First-principles data

Crystal; Space group; Case; Functional; Remark; Result
the gas-phase dissociation SnF2(NH2)2⁺ → SnF2(NH2) + NH2⁺; -; -; ωB97M-V//ωB97X-D3(BJ); not checked against measurements; 0 K dissociation energy 4.51 eV
organosilicate glass (SiCOH) with 25% of its bridges as Si-CH₂-Si (Si₃₂C₁₆O₄₈H₃₂ model); -; reaction Si-C + NH3 → Si-NH2 + H-C of one molecule with one Si-C bond, one bond selected for low E_TS, r = 1.88 Å, θ(Si–C–X) = 103°/112°/120°, nearest neighbors of attacked Si: 1 O and 3 C, of leaving C: 2 H and 2 Si; r2SCAN+rVV10; "this method missed its lab check on reaction energies; the glass is a bond-switching model"; reaction energy relative to the gas-phase molecule and the pristine glass (negative = exothermic) -0.40 eV
bare Ru(0001); -; "reaction [C2F3O2]* + Ru(tmm)(CO)3 → [C2F3O2]Ru(tmm)(CO)2* + CO (Ru(tmm)(CO)3 = tricarbonyl(trimethylenemethane)ruthenium) at a full inhibitor layer of CF3COOH (bound by CF3COOH → C2O2F3* + ½ H2; 6.3 per nm²), 1.57 nm² cell, gas at 10 Pa"; transition-state theory on r2SCAN+rVV10; "not checked against measurements; with estimated vibrations"; "Arrhenius-form activation energy for release of the gaseous product from the surface at 250 °C 0.18 eV; log10(ν_des / s⁻¹) of the gaseous product at 250 °C 14.6; base-10 logarithm of the product desorption rate constant in s⁻¹ at 250 °C 12.9"
Si dangling bond back-bonded to three O atoms near the interface of SiO₂ on Si₀.₅Ge₀.₅(001) strained to Si; -; 3.6 Å into the amorphous SiO2 from interface 2, total charge 0, reaction: Si• + H2O → Si-OH + H; HSE06 hybrid DFT; "one path at one site in one model; an end point may not be fully relaxed; more than one step, with one saddle converged; the path dips below its end; not checked against measurements"; E_a,rev 0.81 eV
diamond cubic Si; Fd-3m; C on Si's site next to interstitial Cu, net spin 0 μB at charge +1 and 1 μB at charge 0; HSE06 hybrid DFT; "one charge is never the lowest (negative U); the pair isn't bound at some charges"; "charge-state transition level (0/+1) referenced to the VBM 1.01 eV; charge-state transition level (0/+1) under the CBM 0.13 eV"
non-crystalline In-Zn oxide of metal composition In:Zn = 1:1; -; Zn atom (bonded to 4 O at 1.93 to 1.98 Å) (the higher in coupling of 2 such), quenched sample no. 3, free of defects; r2SCAN meta-GGA; "such values missed their lab check; a learned potential made the glass"; "⁶⁷Zn quadrupole coupling C_Q (eQV_zz/h) 29.0 MHz; quadrupolar asymmetry parameter η_Q 0.25"
gaseous Fe(C2H4)(CO)3⁺; -; quartet, cation of: tricarbonyl(ethylene)iron; ωB97X-D3(BJ); a ground state's spin is unsure; "q_Hirshfeld(Fe) 0.18 e; net Hirshfeld charge on the ethylene ligand 0.26 e; least positive net Hirshfeld charge on one coordinated CO 0.18 e; most positive stockholder (Hirshfeld) charge on a single carbon monoxide ligand 0.20 e; Hirshfeld ρ_s(Fe) 2.77; Hirshfeld spin population on the ethylene ligand 0.07"
gas-phase reaction CH3NC(CH3)NCO → CH3NCCH2 + NHCO; -; -; transition-state theory on ωB97M(2)//ωB97M-V with Lindemann falloff; the same calculation in ωB97M-V missed its lab check on main-group rates; log10 of the first-order rate constant in s⁻¹ at 300 °C under 100 Pa of N₂ -2.6